Computed values

Ru₅Si₃ (space group Pbam), spin-orbit: if heavy / r²SCAN with the coupling to phonons / r2SCAN electronic specific heat coefficient γ, including any spin-orbit correction 22.82 mJ/(mol K²)
Nd₂MgO₃ (space group Immm) / GGA-PBEsol / crystal density 7.05 g/cm³ / energy above the convex hull of competing phases 105 meV atom⁻¹ / density of states at the Fermi level 0.12 per eV per atom
Ba₂SrPbTe₄ (space group Pmma) / r²SCAN+rVV10 / mean atomic volume 39 Å^3/atom
Pt₄HfS₆ (space group C2/m) / r²SCAN+D4 / theoretical band gap Eg 0.8 eV
(001)-oriented ZnBiSb surface (space group P4₁2₁2) / r²SCAN / surface energy γ 0.2 J m-2
YCu₃Sc₂S₆ (space group P31m) / r²SCAN / magnetization M 0.0 μ_B/atom
CaNb₃In₂ (space group P4/mmm) / r²SCAN / mean atomic volume 22 Å^3/atom
ScC₂O₄N₂H₄F (space group P4/n) / HSE / theoretical Eg (direct) 6.19 eV / crystal density 1.88 g/cm³ / energy above the convex hull of competing phases -18 meV atom⁻¹
(211)-oriented L12 VRh₃ surface / r²SCAN / work function Φ 4.6 eV
marcasite LiO₂ (space group Pnnm) / r²SCAN / crystal density 2.40 g/cm³ / energy above the convex hull of competing phases 42 meV atom⁻¹ / cohesive energy of the solid 3.39 eV atom⁻¹
Ge3TeSe2 (space group Pnma), temperature: 600, bands: hse06, carriers: electrons, doping: 19 / strained cells' levels (r²SCAN, without spin-orbit coupling) / deformation potential Ξ of the conduction band 4.3 eV
Pd₅Au₆Sb (space group P4/mmm) / r²SCAN / crystal density 15.28 g/cm³ / energy above the convex hull of competing phases 22 meV atom⁻¹ / cohesive energy of the solid 3.82 eV atom⁻¹ / density of states at the Fermi level 0.33 per eV per atom
Ca2Al3Zr16N21 (space group R3m) / r²SCAN / mean atomic volume 12 Å^3/atom
SbSiSe₃ (space group P2₁/c) / HSE06+D3 / theoretical Eg (direct) 2.01 eV / crystal density 5.28 g/cm³ / energy above the convex hull of competing phases 43 meV atom⁻¹
Pb2Sb2O7 (space group P3121) / r²SCAN / crystal density 8.33 g/cm³ / energy above the convex hull of competing phases 14 meV atom⁻¹ / cohesive energy of the solid 4.28 eV atom⁻¹
LaZn₂Al₂ (space group I4/mmm), spin-orbit: if heavy / r²SCAN / electrical resistivity due to phonon scattering at 300 K in the direction of highest conductivity (r²SCAN plus any spin-orbit coupling correction) 11.51 μΩ·cm / maximum-to-minimum directional resistivity ratio from r2SCAN with any spin-orbit coupling correction 1.99 / r2SCAN Ziman electron-phonon resistivity at 77 K, SOC-corrected where applicable 2.13 μΩ·cm / d ln ρe-ph/dT at T = 300 K (r2SCAN, SOC-corrected where applicable) 0.366 % per K / Drude momentum relaxation time of electrons at 300 K in r2SCAN, with any spin-orbit coupling correction included 15.3 fs / plasma frequency (r2SCAN, with any SOC correction) 4.81 eV
Sc₄As₃Se (space group Pm3̄m) / Meep, on r²SCAN / extinction ratio of the wire grid at 365 nm 27.5 dB / wire-grid transmittance T at λ = 365 nm 66 %
ThRu₄Sb₂As₁₀ (space group C2/m) / r²SCAN / theoretical Eg (direct) 0.50 eV
ZnGa₃Al₄ (space group P4/mmm) / G₀W₀@r²SCAN / G0W0 electron lifetime at 2 eV 13.7 fs / G0W0 electron inelastic mean free path at 2 eV 22.5 nm / G0W0 electron inelastic mean free path at 5 eV 4.5 nm / inelastic lifetime τ of 2 eV holes in the G0W0 approximation 12.2 fs / inelastic mean free path (IMFP) of 2 eV holes from G₀W₀ 17.9 nm
NaPd₃Tl₅ (space group P6/mmm) / r²SCAN / formation enthalpy -0.2 eV atom⁻¹
Sc₂SbTe (space group P4/mmm), spin-orbit: if heavy / the Boltzmann equation for a metal (r²SCAN, scaled by Ziman's formula, with PBEsol's spin-orbit correction) / r2SCAN Ziman electron-phonon resistivity at 77 K, SOC-corrected where applicable 4.12 μΩ·cm
CuMg₃O₄ (space group I4/mmm) / r²SCAN+U+rVV10 / theoretical band gap Eg 1.1 eV
Co₂Al₄O₉ (space group P3̄c1), temperature: 300 / Boltzmann equation in r²SCAN / BTE-calculated mean phonon thermal conductivity κph at 300 K using the r²SCAN functional 33.83 W/(m K) / smallest principal value of the lattice thermal conductivity tensor at 300 K calculated with the r²SCAN functional 33.7 W/(m K) / highest-to-lowest directional ratio of lattice thermal conductivity κl at 300 K obtained by solving the BTE with r2SCAN force constants 1.02 / ⟨Γ/ω⟩ (phonon BTE, r2SCAN, 300 K) 0.50 % / off-diagonal fraction κOD/κL at 300 K (BTE, r2SCAN) 2.00 %
(OF₂)(PF₅) (space group P1̄) / r²SCAN+rVV10 / formation enthalpy -1.9 eV atom⁻¹